Simulation summary

Crystal  System  Method  Remark  Result
OSG (SiCOH) with one methyl group per three Si atoms (modeled as Si₃₀C₁₀O₅₅H₃₀)  reaction Si-CH3 + CH3OH → Si-OCH3 + CH4 of one molecule with one Si-CH3 bond, lowest identified by screening such bonds  rev-vdW-DF2 on r2SCAN+rVV10 geometries  barely checked against measurements; the glass is a bond-switching model; probably about 0.2 eV too low, to judge by coupled cluster on molecules  energy of the transition state with respect to the separated reactants (free molecule and glass) 1.28 eV
borophosphosilicate glass with three B and two P to 14 Si (modelled as Si28B6P4O75)  reaction Si-O + HCl → Si-Cl + H-O of one molecule with one Si-O bond, at one 1.61 Å bond picked for a low transition state, with the attacked Si bonded to 4 O, and the leaving O to 2 Si at an angle of 140° to the bond  rev-vdW-DF2 on r2SCAN+rVV10 geometries  barely checked against measurements; the glass is a bond-switching model; probably about 0.2 eV too low, to judge by coupled cluster on molecules; the highest of 2 saddles; the attacked bond doesn't fully break  energy of the transition state with respect to the separated reactants (free molecule and glass) 1.08 eV; ETS − E(lowest state of the molecule beside the bond) 1.01 eV
InN(0001) surface with spectator H adatoms away from the reaction site  reaction GaCH3(g) + NH2* → NH(GaH(CH3))* (insertion in a surface bond) at a surface In atom, fractional H surface coverage 0.75, In-H at a neighbouring site, slab supercell with 1.30 nm² surface area per side  RPBE//r2SCAN+rVV10  not checked against measurements; the path was followed in a higher electronic state; the surface rearranged as it relaxed  transition-state energy relative to the separated reactants -0.19 eV; reverse activation barrier Ea(rev) 0.68 eV
amorphous Hf₂Si₂O₅N₂ network  reaction Si-N + HCl → Si-Cl + H-N of one molecule with one Si-N bond, lowest identified by screening such bonds  r2SCAN+rVV10  barely checked against measurements; a learned potential made the glass; probably about 0.2 eV too low, to judge by coupled cluster on molecules; the search is unsure in glasses with a metal; the molecule may have easier ways to react; the attacked bond doesn't fully break  energy of the transition state with respect to the separated reactants (free molecule and glass) 0.76 eV
amorphous SiO2 with one OH group to six Si (modelled as Si36O75H6)  reaction Si-O + H2S → Si-SH + H-O of one molecule with one Si-O bond, at one 1.59 Å bond picked as typical, with the attacked Si bonded to 4 O, and the leaving O to 2 Si at an angle of 172° to the bond  r2SCAN on r2SCAN+rVV10 geometries  barely checked against measurements; the glass is a bond-switching model; probably about 0.2 eV too low, to judge by coupled cluster on molecules; the attacked bond doesn't fully break  energy of the transition state with respect to the separated reactants (free molecule and glass) 2.58 eV; ETS − E(lowest state of the molecule beside the bond) 1.98 eV
borosilicate glass (BSG) with 4 B atoms per 15 Si atoms (Si₃₀B₈O₇₂ cell)  reaction Si-O + NH3 → Si-NH2 + H-O of one molecule with one Si-O bond, representative scissile bond of 1.61 Å, attacked Si center 4-fold coordinated by O, departing O 2-fold by Si with a bond angle of 144°  rev-vdW-DF2 on r2SCAN+rVV10 geometries  barely checked against measurements; the glass is a bond-switching model; probably about 0.2 eV too low, to judge by coupled cluster on molecules  energy of the transition state with respect to the separated reactants (free molecule and glass) 1.46 eV; ETS − E(lowest state of the molecule beside the bond) 1.84 eV
amorphous SiOₓ with x = 1.5 (modelled as Si44O66)  reaction Si-O + H2 → Si-H + H-O of one molecule with one Si-O bond, mean over 3 typical bonds  r2SCAN on r2SCAN+rVV10 geometries  barely checked against measurements; the glass is a bond-switching model; probably about 0.2 eV too low, to judge by coupled cluster on molecules; at some sites the attacked bond doesn't fully break; at some sites a higher saddle may lie on the way  energy of the transition state with respect to the separated reactants (free molecule and glass) 2.75 eV; ETS − E(lowest state of the molecule beside the bond) 2.63 eV
a-SiOCN containing 11 at.% H (Si₄₀O₄₀N₁₈C₁₀H₁₄ cell)  reaction Si-C + HCl → Si-Cl + H-C of one molecule with one Si-C bond, typical Si–C bond (1.88 Å), Si coordinated by 2 O + 1 N + 1 C, leaving C coordinated by 4 Si, angles to the bond 105°, 111° and 122°  PBE0-D3(BJ) on r2SCAN+rVV10 geometries  barely checked against measurements; the glass is a bond-switching model; probably about 0.2 eV too low, to judge by coupled cluster on molecules; the highest of 2 saddles; a higher saddle may lie on the way  energy of the transition state with respect to the separated reactants (free molecule and glass) 1.70 eV; ETS − E(lowest state of the molecule beside the bond) 2.17 eV
amorphous hydrogenated carbon (a-C:H) containing 36 at.% hydrogen (C₉₆H₅₄ model)  reaction C=C + HBr → C(Br)-CH of one molecule with one C=C bond, at one 1.34 Å bond picked as typical, with the attacked C bonded to 1 H and 2 C, and the double bond's other C to 3 C at angles of 113° and 127° to the bond  PBE0-D3(BJ) on r2SCAN+rVV10 geometries  barely checked against measurements; the glass is a bond-switching model; probably about 0.2 eV too low, to judge by coupled cluster on molecules; the highest of 2 saddles  energy of the transition state with respect to the separated reactants (free molecule and glass) 1.71 eV
amorphous La₂Si₂O₇ network  reaction La-O + CH3OH → La-OCH3 + H-O of one molecule with one La-O bond, single typical site, bond length 2.64 Å, first shell of target La: 8 O, of leaving O: 1 Si and 3 La, angles to the bond at O: 94°, 98°, 113°  r2SCAN on r2SCAN+rVV10 geometries  barely checked against measurements; a learned potential made the glass; other bonds change too; probably about 0.2 eV too low, to judge by coupled cluster on molecules; the search is unsure in glasses with a metal  energy of the transition state with respect to the separated reactants (free molecule and glass) 2.34 eV; ETS − E(lowest state of the molecule beside the bond) 1.15 eV
amorphous GeS₂ network  reaction S-S + H2O → S-OH + H-S of one molecule with one S-S bond, one bond, 2.06 Å, low-TS site, attacked S: 1 S, 1 Ge, leaving S: 1 S, 1 Ge, at 100° to the bond  rev-vdW-DF2 on r2SCAN+rVV10 geometries  barely checked against measurements; a learned potential made the glass; other bonds change too; probably about 0.2 eV too low, to judge by coupled cluster on molecules; the highest of 2 saddles  energy of the transition state with respect to the separated reactants (free molecule and glass) 1.55 eV; ETS − E(lowest state of the molecule beside the bond) 1.99 eV
β-Si₃N₄(10-10) surface with 4.5 NH₂ groups and 4.5 NH groups per nm²  etch step (*N)3Si(NH2) + HCl(g) → (*N)3SiCl + NH3(g) (HCl replacing NH2), 1.32 nm² supercell  RPBE//r2SCAN+rVV10  r2SCAN+rVV10 missed its lab check on barriers; a higher saddle may lie on the way; a lower path may exist; the saddle covers only a later part of the step  transition-state energy relative to the separated reactants 0.44 eV
amorphous GeSe network  reaction Ge-Se + H2O → Ge-OH + H-Se of one molecule with one Ge-Se bond, lowest identified by screening such bonds  PBE0-D3(BJ) on r2SCAN+rVV10 geometries  barely checked against measurements; a learned potential made the glass; probably about 0.2 eV too low, to judge by coupled cluster on molecules  energy of the transition state with respect to the separated reactants (free molecule and glass) 0.64 eV
hydroxylated α-cristobalite SiO₂(101) with 4.9 single silanols per nm²  reaction O-Ru(C5H5)* + O3 → O-Ru(C5H5O3)* (oxidant's insertion; following O-H* + RuCp2 → O-Ru(C5H5)* + CpH; the grafted Ru is bonded to one O and one OH of the surface), surface cell area 1.63 nm²  RPBE//r2SCAN+rVV10  not checked against measurements; a barrierless path may exist; a spin crossing wasn't calculated; its electronic state is in doubt; one determinant describes ozone poorly  transition-state energy relative to the separated reactants 0.42 eV; back-reaction barrier (largest minimum-to-saddle climb) 0.66 eV
amorphous Si₃₆F₈O₆₈ representing fluorosilicate glass (SiOF) with 7 at.% F  reaction Si-O + HBr → Si-Br + H-O of one molecule with one Si-O bond, representative scissile bond of 1.62 Å, attacked Si center 4-fold coordinated by O, departing O 2-fold by Si with a bond angle of 150°  rev-vdW-DF2 on r2SCAN+rVV10 geometries  barely checked against measurements; the glass is a bond-switching model; probably about 0.2 eV too low, to judge by coupled cluster on molecules  energy of the transition state with respect to the separated reactants (free molecule and glass) 1.57 eV; ETS − E(lowest state of the molecule beside the bond) 1.65 eV
hydrogenated amorphous SiC with 42 atomic percent hydrogen (simulated as Si₄₀C₄₄H₆₀)  reaction Si-C + HCl → Si-Cl + H-C of one molecule with one Si-C bond, single 1.88 Å Si–C bond, a low-TS choice, attacked Si linked to 3 C and 1 Si, leaving C linked to 2 H and 2 Si at angles of 111°, 111° and 112° to the bond  rev-vdW-DF2 on r2SCAN+rVV10 geometries  barely checked against measurements; the glass is a bond-switching model; probably about 0.2 eV too low, to judge by coupled cluster on molecules  energy of the transition state with respect to the separated reactants (free molecule and glass) 0.65 eV; ETS − E(lowest state of the molecule beside the bond) 0.96 eV
amorphous LaAlO₃ network  reaction Al-O + NH3 → Al-NH2 + H-O of one molecule with one Al-O bond, at a representative 1.81 Å Al–O bond, attacked Al coordinated by 4 O, leaving O by 2 Al and 2 La at 94°, 97° and 158° to the bond  r2SCAN+rVV10  barely checked against measurements; a learned potential made the glass; other bonds change too; probably about 0.2 eV too low, to judge by coupled cluster on molecules; the search is unsure in glasses with a metal; the attacked bond doesn't fully break  energy of the transition state with respect to the separated reactants (free molecule and glass) 2.11 eV
fluorinated wurtzite ZnO (10-10) surface with an F coverage of 11.9 nm⁻²  ligand transfer F* + ZrCl4 → Cl* + ZrFCl3, which hands Cl to a top Zn atom (originally bonded to 4 F and 1 O), surface unit cell of 1.34 nm²  HSE06-D3(BJ)//r2SCAN+rVV10  r2SCAN+rVV10 missed its lab check on barriers; a higher saddle may lie on the way; the surface is metastable, as it has a lower form  transition-state energy relative to the separated reactants -1.87 eV; activation energy of the reverse reaction, measured from the adsorbed products 0.49 eV
amorphous CaMgSi₂O₆ network  reaction Ca-O + NH3 → Ca-NH2 + H-O of one molecule with one Ca-O bond, one 2.31 Å target bond screened for a low TS and a low product, attacked Ca coordinated by 6 O, leaving O coordinated by 1 Si and 2 Ca at 108° and 132° to the bond  r2SCAN+rVV10  barely checked against measurements; a learned potential made the glass; other bonds change too; probably about 0.2 eV too low, to judge by coupled cluster on molecules; the search is unsure in glasses with a metal; the attacked bond doesn't fully break  energy of the transition state with respect to the separated reactants (free molecule and glass) 0.60 eV
hydroxylated monoclinic HfO2(-111), with 2.3 terminal OH and 2.3 bridging OH per nm²  reaction O-H* + Mn(EtCp)2 → O-Mn(EtCp)* + EtCpH (first ligand exchange), 1.31 nm² cell  rev-vdW-DF2//r2SCAN+rVV10  r2SCAN+rVV10 missed its lab check on barriers; a lower path may exist; crowded by its periodic images; the gas's spin state is unsure  transition-state energy relative to the separated reactants -0.71 eV
hydrogenated amorphous silicon carbonitride (a-SiCN:H, 21 at.% H, Si₄₆N₃₂C₂₆H₂₈ cell)  reaction Si-H + H2 → Si-H + H2 of one molecule with one Si-H bond, scission of one typical 1.49 Å bond, first shell of attacked Si: 1 H + 1 N + 2 C, of departing H: 1 Si  r2SCAN on r2SCAN+rVV10 geometries  barely checked against measurements; the glass is a bond-switching model; other bonds change too; this glass's gap and easiest reactions may be those of defects; probably about 0.2 eV too low, to judge by coupled cluster on molecules  energy of the transition state with respect to the separated reactants (free molecule and glass) 2.64 eV; ETS − E(lowest state of the molecule beside the bond) 2.40 eV
a-Si₂N₂O (1.7 NH₂ nm⁻², 3.4 OH nm⁻², 3.4 NH nm⁻²)  etch step (*O)SiF3 + HF(g) + HF(g) → *OH + HF(g) + SiF4(g) (HF breaking the last Si-O back bond, with a second HF as the proton's relay; once the site has reacted with 2 HF; the site also has a dative bond to *NH2), at the Si coordinated before reaction to three F (1.64, 1.64, 1.67 Å), one N (1.75 Å) and one O (1.77 Å), the 1.77 Å bond breaking, 1.18 nm² cell  HSE06-D3(BJ)//r2SCAN+rVV10  r2SCAN+rVV10 missed its lab check on barriers; a higher saddle may lie on the way; its edge-sharing tetrahedra may be unusually reactive; one patch of a glass that a learned potential made; one site of one small amorphous model; the reference surface relaxed to a lower form; the relay never takes the proton; the surface is metastable, as it has a lower form  transition-state energy relative to the separated reactants 0.61 eV
amorphous SiBCN with 8% H (modelled as Si28B24N54C8H10)  reaction B-C + CH3OH → B-OCH3 + H-C of one molecule with one B-C bond, at one 1.55 Å bond picked as typical, with the attacked B bonded to 2 N and 1 C, and the leaving C to 2 B and 2 Si at angles of 99°, 111° and 118° to the bond  rev-vdW-DF2 on r2SCAN+rVV10 geometries  barely checked against measurements; the glass is a bond-switching model; this glass's gap and easiest reactions may be those of defects; probably about 0.2 eV too low, to judge by coupled cluster on molecules  energy of the transition state with respect to the separated reactants (free molecule and glass) 1.68 eV; ETS − E(lowest state of the molecule beside the bond) 2.39 eV
amorphous SiO_x network with stoichiometry x = 1.75 (represented by Si₄₀O₇₀)  reaction Si-O + HBr → Si-Br + H-O of one molecule with one Si-O bond, average of 3 typical bonds  r2SCAN+rVV10  barely checked against measurements; the glass is a bond-switching model; probably about 0.2 eV too low, to judge by coupled cluster on molecules; at some sites the attacked bond doesn't fully break; at some sites a higher saddle may lie on the way  energy of the transition state with respect to the separated reactants (free molecule and glass) 1.56 eV; ETS − E(lowest state of the molecule beside the bond) 1.40 eV
amorphous InGaZnO4  reaction In-O + H2 → In-H + H-O of one molecule with one In-O bond, at one 2.09 Å bond picked for a low transition state, with the attacked In bonded to 5 O, and the leaving O to 1 Zn and 2 In at angles of 93° and 132° to the bond  r2SCAN on r2SCAN+rVV10 geometries  barely checked against measurements; a learned potential made the glass; other bonds change too; probably about 0.2 eV too low, to judge by coupled cluster on molecules; the search is unsure in glasses with a metal; reducing the cations instead may be far more favourable; includes a lasting rearrangement of the glass  energy of the transition state with respect to the separated reactants (free molecule and glass) 0.67 eV
silicon oxycarbide (amorphous, 9 at% C, 0 at% H, model formula Si₄₂C₁₀O₆₄)  reaction Si-O + HBr → Si-Br + H-O of one molecule with one Si-O bond, one bond selected for low ETS, r = 1.68 Å, θ(Si–O–Si) = 125°, nearest neighbors of attacked Si: 3 O and 1 C, of leaving O: 2 Si  PBE0-D3(BJ) on r2SCAN+rVV10 geometries  barely checked against measurements; the glass is a bond-switching model; probably about 0.2 eV too low, to judge by coupled cluster on molecules  energy of the transition state with respect to the separated reactants (free molecule and glass) 0.10 eV; ETS − E(lowest state of the molecule beside the bond) 0.65 eV
amorphous ZnSnO₃ network  reaction Zn-O + H2 → Zn-H + H-O of one molecule with one Zn-O bond, at a representative 2.07 Å Zn–O bond, attacked Zn coordinated by 4 O, leaving O by 3 Zn and 1 Sn at 80°, 109° and 125° to the bond  r2SCAN+rVV10  barely checked against measurements; a learned potential made the glass; other bonds change too; probably about 0.2 eV too low, to judge by coupled cluster on molecules; the search is unsure in glasses with a metal; reducing the cations instead may be far more favourable; the energy may include a settling of the glass; a higher saddle may lie on the way  energy of the transition state with respect to the separated reactants (free molecule and glass) 1.78 eV